Simulation summary

triclinic LaYScAlO6 in P-1
functional: r2SCAN meta-GGA
magnetic moment per atom: 0.00 μ_B/atom